Calculated properties

BEEF-vdW on rev-vdW-DF2 geometries predicts that an ordered monolayer of C6H6O (R-OH → RO* + H*, R = phenyl, H* on a surface anion) on bare tetragonal SrTiO3(001), TiO2-ended (molecular coverage 4.95 nm⁻², 3 per periodic cell) (remark: not checked against measurements) has a reaction energy per molecule (from the uncoated surface and the gas, negative if favourable) of -1.26 eV.

LAK with a full core hole on r2SCAN geometries gives an O atom (of a hydroxyl; neighbours Zn at 1.99 Å (which has 4 O), In at 2.15 Å (6 O); H at 0.986 Å; 0.99 Å from the defect) at interstitial H (charge +1; as a hydroxyl; nearest metals Zn at 2.3 Å, Zn at 2.5 Å, In at 2.7 Å, Ga at 2.9 Å and Ga at 3.0 Å) in amorphous oxide with a metal composition of In:Ga:Zn = 2:2:1 (convolved with a 1 eV broadening function, energies calibrated on the observed peak of ZnO) (remark: such values missed their lab check; a learned potential made the glass; includes a lasting rearrangement of the glass) an onset of the O K-edge absorption (where the cross-section reaches 0.25 Mb) of 533.36 eV, a centroid of the O K-edge absorption (over 528 to 548 eV) of 539.40 eV, a peak energy of the O K-edge absorption (1st of 2 peaks) of 536.8 eV and a peak energy of the O K-edge absorption (2nd of 2 peaks) of 539.2 eV.

r²SCAN predicts that an In atom (bonded to 5 O and 1 H; to 5 O without the defect; 2.03 Å from the defect) at interstitial H (charge -1; as H on metal; nearest metals In at 1.8 Å, In at 2.0 Å, Ga at 3.2 Å, Zn at 3.3 Å and Ga at 3.5 Å) in amorphous oxide with a metal composition of In:Ga:Zn = 3:1:1 (remark: not checked against measurements; a learned potential made the glass; usually not the lowest form at this charge; without the cell's charged background, about 0.2 eV higher per unit of positive charge; with the core hole its sign may differ) has an initial-state In 1s binding-energy shift (relative to its element's mean in the defect-free film) of -0.49 eV and an initial-state In 1s binding-energy shift (relative to the same atom without the defect) of -0.11 eV.

RPBE//r2SCAN+rVV10 gives the etch step (*O)2SiF2 + HF(g) → (*O)SiF3 + *OH (HF breaking the Si-O back bond, with a neighbouring group of the surface as the proton's relay) on OH-covered SiO2 (0001) surface (α-quartz model) with 9.7 silanediol-type hydroxyls per nm², counted as OH (surface unit cell of 1.44 nm²) (remark: r2SCAN+rVV10 missed its lab check on barriers; a higher saddle may lie on the way; the saddle covers only a later part of the step) an activation barrier (from the adsorbed state) of 1.51 eV.

HISS gives Pt on In's site in zinc-blende InP (space group F-43m) (net spin 2 μB at charge +1 and 3 μB at charge 0) (remark: the spin is unsure; such values missed their lab check) a relaxation energy (charge +1, from the geometry of charge 0) of 0.16 eV, a Huang Rhys factor (charge +1, from the geometry of charge 0) of 9.2, an effective phonon energy (charge +1, along the +1/0 configuration coordinate) of 15 meV, a relaxation energy (charge 0, from the geometry of charge +1) of 0.18 eV, a Huang Rhys factor (charge 0, from the geometry of charge +1) of 10 and an effective phonon energy (charge 0, along the +1/0 configuration coordinate) of 16 meV.

LAK on r2SCAN geometries predicts that an In atom (neighbours O at 2.00, 2.05 and 2.23 Å; nearest metal In at 3.07 Å; 2.52 Å from the defect) with the most spin in its sphere at an O vacancy holding one H (charge 0; as H on metal; the missing O was bonded to 1 In and 3 Zn; nearest metals Zn at 1.9 Å, Zn at 2.1 Å, Zn at 2.3 Å, In at 2.5 Å and Ga at 3.7 Å) in a-InGaZnO4 model prepared by cooling at 270 K/ps (remark: not checked against measurements; a learned potential made the glass; the structure isn't a minimum in HSE06; the isotropic part lacks core polarization; this form is never the stable one in HSE06) has an isotropic ¹¹⁵In hyperfine coupling of 5618 MHz, a principal ¹¹⁵In hyperfine value (smallest in size) of 5505 MHz, a principal ¹¹⁵In hyperfine value (middle in size) of 5511 MHz and a principal ¹¹⁵In hyperfine value (largest in size) of 5838 MHz.

optB88-vdW//rev-vdW-DF2 predicts that the reaction H2O* → OH* + H* on Mo(321) precovered with 1.2 C6H6 per nm² (1.67 nm² cell) (remark: the same calculation in rev-vdW-DF2 missed its lab check on clean surfaces' barriers; the clean surface's cell may differ in width) has an energy of the transition state less that on the clean surface, both relative to the gas of 0.04 eV.

r2SCAN+rVV10 predicts that an antipolar Pbca Hf0.5Zr0.5O2 (100) slab in vacuum (6 cation layers) (layered order with alternate Hf and Zr planes, 10.0 × 5.2 × 5.1 Å reference cell for indices, -1.5% biaxial lattice strain, no surface passivation) (remark: not checked against measurements; it may have no barrier to the lower form; only metastable) has a polar displacement of the cations relative to the anions in the film's middle (in-plane magnitude) of 0.171 Å and a polar displacement of the cations relative to the anions in the film's middle (out-of-plane magnitude) of 0.007 Å.

CCSD(T)//ωB97X-D3(BJ) predicts that the gas-phase dissociative ionization e⁻ + Mg(NH2)(NHtBu) → Mg(NHtBu) + NH2⁺ + 2 e⁻ (remark: not checked against measurements) has a thermochemical threshold energy at 0 K of 14.77 eV.

r2SCAN+rVV10 gives one Kr atom in methyl-terminated OSG (SiCOH) with Me/Si = 1.0 (Si22C22O33H66 cell) (solute at rest in its lowest-energy site in one amorphous cell, centred 2.14 Å from the nearest atom of the solute-free host, minimum solute–host separation r(Kr–H) = 2.91 Å) (remark: the glass is a bond-switching model) a harmonic wavenumber of the guest with the glass held still (highest mode) of 50 cm-1, a harmonic wavenumber of the guest with the glass held still (2nd highest mode) of 50 cm-1 and a harmonic wavenumber of the guest with the glass held still (3rd highest mode) of 20 cm-1.

rev-vdW-DF2 predicts that the surface reaction AlCl3* → AlCl2* + Cl* on CoAl (110), Al/Co-terminated, carrying 6.6 Cl per nm² beforehand (0.91 nm² surface supercell) (remark: this method missed its lab check on clean surfaces' barriers; the saddle has no imaginary mode on a rigid slab; the layer rearranges into a higher form than its reference, and a lower one may exist) has an energy of the transition state less that on the clean surface, both relative to the gas of 1.34 eV.

HSE06 ΔSCF on r2SCAN+rVV10 geometries predicts that a Si atom (in Cl5Si2; bonded to 3 Cl and Si) of the adsorbed product of the step O-H* + Si2Cl6 → O-Si(SiCl3)Cl2* + HCl (SiCl3 = trichlorosilyl) on (110) surface of GaAs with one OH group bound to each outermost gallium atom and one hydrogen atom to each outermost arsenic atom (adsorbate coverage of 0.74 per nm²) (remark: its lab check passed, but had no case like this; the surface is metastable, as it has a lower form; the product may have lower forms) has a core-level Si 2p3/2 binding energy (from the vacuum level of the adsorbate-free surface, calibrated to one measured line) of 108.07 eV.

r2SCAN on HSE06 geometries predicts that a vacancy–Al defect pair (V_O–Al_Y) in cubic yttrium oxide (space group Ia-3) (charge +1, spin 1/2, on the Y site with 6 O at a mean 2.28 Å, about C1 symmetry, nucleus: Al with 4 O at 1.83 to 1.88 Å, part of the defect, 3.72 Å from the atom with the most spin) has a quadrupole coupling eQVzz/h of ²⁷Al of 3.43 MHz and a net spin on the atom (in its Voronoi cell) of 0.024 electrons.

DD-RSH-CAM predicts that Gd on Hf's site in HfSiO4 (space group I41/amd) (remark: a lower state may be missing; a further charge may be stable; this method missed its lab check) has a lowest stable charge of -1 e.

ωB97M(2) with measured sublimation enthalpies predicts that the reaction Pt(CH3)2(cod)(g) + 45/2 O3(g) → Pt(s) + 10 CO2(g) + 13/2 H2(g) + 45/2 O2(g) + 5/2 H2O(g) (cod: 1,5-cyclooctadiene) (remark: the same calculation in ωB97M-V missed its lab check) has a reaction enthalpy at 298 K of -89.03 eV.

PBEsol on HSE06 geometries gives a Bi-vacancy complex (V_Si–Bi_Si) in diamond cubic silicon (space group Fd-3m) (charge 0, spin 1/2, about Cs symmetry, nucleus: Si with 4 Si at 2.36 Å, 3.84 Å from the atom with the most spin, mean of 2 alike) (remark: the ground state is unsure; may be spin-contaminated) a net spin on the atom (in its Voronoi cell) of 0.022 electrons.